Calculated properties

crystal & theory & remark & result \\
\hline
CH$_{3}$I(ads) → CH$_{3}$(ads) + I(ads) on NiAl(110) with mixed Al/Ni termination & optB88-vdW//rev-vdW-DF2 & not checked against measurements & reaction energy (each species adsorbed separately) -0.91 eV \\
cyclo[C(CH$_{2}$CH$_{3}$)(SiH$_{3}$)CHCHCHCH]* ⟶ cyclo[C(CH$_{2}$CH$_{3}$)(SiH$_{2}$)CHCHCHCH]* + H* on NiSi$_{2}$(111) with Si termination & rev-vdW-DF2 & this method missed its lab check & activation barrier from the adsorbed reactant 1.08 eV; energy of the transition state relative to the gas-phase reactant 0.21 eV \\
the gas-phase ion-pair formation e⁻ + AsCl2(NCO) → AsCl2⁺ + NCO⁻ + e⁻ & CCSD(T)//ωB97X-D3(BJ) & not checked against measurements & thermochemical threshold energy at 0 K 8.32 eV \\
the reaction SiBrCH3* → SiCH3* + Br* on Si-terminated tetragonal MoSi2(112) & harmonic transition-state theory on rev-vdW-DF2 & this method missed its lab check on barriers; the surface itself rearranges & log10 of the backward rate constant in s⁻¹ (300 °C, per site at unit coverages) 7.5 \\